Computed values

We ran DFT (LDA) on a (0001)-oriented surface of cobalt (Co) [P6/mmm, hexagonal] (10.4 Å film) and found that its work function φ is 4.53 eV. As measured, Co (P63/mmc) has a work function of 5.2 eV (single crystal, (0001) face, angle-resolved photoemission).
We ran MVS on Ta$_4$SeS$_{11}$ [Pm, monoclinic] and found that its median energy of optical excitations is 3.775 eV.
When the neutral H$_{\mathrm{i}}$ defect in Y$_3$Ir$_2$In$_4$ [P$\bar{6}$, hexagonal] (27-atom cell, from the pure elements) is calculated with DFT (PBEsol), the formation energy E$_f$ is -0.51 eV.
When Cu [Fm-3m] is calculated with DFT (PBEsol), the electronic DOS in a window of about ±0.4 eV centered on the Fermi energy is 0.300 states/eV per atom.
We ran AM05 on Mg$_2$HgZnTe$_4$ (11$\bar{2}$0) [P3m1, trigonal] (9.0 Å film) and found that its theoretical bandgap is 1.98 eV.
We ran DFT (r2SCAN) on a thin film exposing the (10$\bar{1}$0) face of CoPt$_2$O$_6$ (about 13 Å thick (on the ordered crystal's own axes), with S for the outermost O) and found that its net magnetic moment μ is 0.41 Bohr magnetons per atom.
We ran LDA+SOC on iron indium sulfide (FeIn$_2$S$_4$) [I$\bar{4}$2m, tetragonal] and found that its electronic DOS in a window of about ±0.2 eV centered on the Fermi energy is 0.443 states/eV per atom, its maximum local spin moment is 3.091 μ_B and its maximum on-site orbital magnetic moment (absolute value) is 0.106 μ_B.
We ran hybrid DFT (HSE06) on the neutral O$_{\mathrm{i}}$ defect in Y$_2$Pt$_8$P [Cm, monoclinic] (33-atom cell, from the pure elements) (remark: doubtful: it includes the strain energy of another functional's geometry) and found that its formation energy E$_f$ is -1.12 eV.
We ran N12 on Ti$_2$TaMn$_3$ (110) [P4/mmm, tetragonal] (8.4 Å film) (remark: doubtful: it includes the strain energy of another functional's geometry) and found that its E$_{surf}$ is 3.13 J m⁻².
When a (11$\bar{2}$0)-oriented surface of potassium hexafluoroarsenate (KAsF$_6$) [R$\bar{3}$m, rhombohedral] (15.0 Å film) is calculated with WC, the valence band maximum below the vacuum level is 9.45 eV.
We ran BEEF-vdW on SrRu$_2$SiP (100) [I4mm, tetragonal] (6.2 Å film) and found that its work function φ is 4.06 eV.
When the (10-10) surface of Ru2RhAl3 [P-3m1] (10.9 Å film) is calculated with DFT (PBEsol), the work function φ is 4.53 eV.
When the (110) surface of ZrNiCuAl [F-43m] (6.5 Å film) is calculated with mTASK, the work function φ is 3.59 eV.
We ran hybrid DFT (HSE06) on the H$_{\mathrm{O}}$ defect (5-fold site) in γ-Ba$_4$Ta$_2$O$_9$ [P6$_3$/m, hexagonal] (1 in 18) and found that its unit cell dimension a is 6.107 Å, its lattice constant c is 16.19 Å, its ⟨d⟩ from the doped site to its 2 NNs is 2.153 Å and its change in average atomic volume is -0.874 %.
We ran MS0 on the Hf$_{\mathrm{Mo}}$ defect in 2H-molybdenum diselenide (1 in 8) and found that its theoretical widest DOS gap near the Fermi level E$_F$ is 0.596 eV and its theoretical energy gap between occupied and unoccupied states is 0.000 eV. When MoSe2 (P63/mmc) is measured, the band gap is 1.1 eV (n-type).
We ran DFT (PBEsol) on the neutral V$_{\mathrm{Mo}}$ defect in ZrTiMoPd [F$\bar{4}$3m, cubic] (32-atom cell) and found that its electronic DOS in a window of about ±0.4 eV centered on the Fermi energy is 0.703 states/eV per atom.
We ran SG4 on the (100) surface of ZrMo4 [I4/m] (14.3 Å film) (remark: doubtful: it includes the strain energy of another functional's geometry) and found that its E$_{surf}$ is 2.86 J m⁻².
When MgZrZn$_2$ (110) [P4/mmm, tetragonal] (6.5 Å film) is calculated with hybrid DFT (HSE06), the theoretical bandgap is 0.00 eV.
We ran DFT (r2SCAN) on the Cd$_{\mathrm{Ag}}$ defect in La$_2$RuAgC [P4/mmm, tetragonal] (1 in 6) and found that its unit cell dimension a is 5.362 Å, its lattice constant c is 3.908 Å, its ⟨d⟩ from the doped site to its 8 NNs is 3.354 Å and its change in average atomic volume is 0.403 %.
We ran DFT (r2SCAN) on the neutral V$_{\mathrm{B}}$ defect (next to 2 N) in B$_3$NPAs [Cm, monoclinic] (24-atom cell, from the pure elements) and found that its formation energy E$_f$ is 1.83 eV.
We ran DFT (PBEsol) on YHf$_4$Ru$_5$ [P4/mmm, tetragonal] and found that its theoretical bandgap is 0.00 eV.
We ran r²SCAN+rVV10 on K4Ta3NbO12 [Im-3m] and found that its theoretical widest DOS gap near the Fermi level E$_F$ is 2.421 eV and its theoretical energy gap between occupied and unoccupied states is 2.421 eV.
When the neutral Fe$_{\mathrm{Bi}}$ defect (site 2 of 3) in LaBi$_3$Fe$_4$O$_{12}$ [Pm, monoclinic] (40-atom cell) is calculated with r²SCAN+rVV10, the cell spin magnetic moment is 45 μ_B and the maximum local spin moment is 4.057 μ_B.
When Cs$_2$Cu$_2$Cd$_2$SeS$_3$ [Cm, monoclinic] is calculated with r²SCAN+rVV10, the reciprocal of the direction-averaged inverse hole effective mass is 1.387 m₀.